hybrid DFT (HSE06) predicts that the yttrium–fluorine complex (Y_Hf–F_O) in monoclinic hafnium oxide (charge +1, spin 1/2, on the O site with 3 Hf at a mean 2.08 Å, about C1 symmetry, nucleus: O with 3 Hf at 2.06 to 2.17 Å, 2.51 Å from the atom with the most spin) has a net p spin on the atom (in its PAW sphere) of 0.154 electrons.